Simulation summary

crystal  case  functional  remark  C_Q(¹⁷O) [MHz]  electric field gradient asymmetry parameter
amorphous 1:4:1 indium-gallium-zinc oxide  O atom (bonded to 3 In and 1 Ga; 2.69 Å from the defect) at an O vacancy holding one H (charge +1; as H on metal; the missing O was bonded to 2 Ga; nearest metals Ga at 1.8 Å, Ga at 2.4 Å, Zn at 2.7 Å, Ga at 2.9 Å and Zn at 3.0 Å)  r2SCAN  such values missed their lab check; a learned potential made the glass  2.41  0.43